Calculated properties

| crystal | symmetry | functional | result |
|---|---|---|---|
| tetragonal Ba2IrO4 | I4/mmm, tetragonal | DFT (r2SCAN) | formation energy -2.1 eV atom⁻¹ |
| rhombohedral Ti2Ta3 | R-3m, rhombohedral | r2SCAN+rVV10 | largest atomic magnetic moment 0.61 μ_B; μ_0M_s 0.00 T; absolute spin polarisation at the Fermi level 0.0 %; ferromagnetic stabilization energy relative to the lowest competing magnetic order -4 meV per magnetic atom |
| monoclinic CsSb3Te2 | Cm, monoclinic | r2SCAN+rVV10 | calculated E_P at the smallest direct gap 2.02 eV |
| cubic LiIr2Ga | Fm-3m, cubic | DFT (r2SCAN) | ρ_calc 14.85 g/cm3; cohesive energy 5.01 eV atom⁻¹; DOS at the Fermi level 0.758 per eV per atom |